DFT results

Calculations on Li3 S8 Sc5 in R3̄m, rhombohedral with r2SCAN yield a compression modulus of 75 GPa.
Calculations on Co1 Sc1 Te1 in F4̄3m, cubic with r2SCAN yield a density ρ of 7.05 g cm⁻³, an energy relative to competing phases of 148 meV/atom and a cohesive energy (E_coh) of 4.45 eV/atom.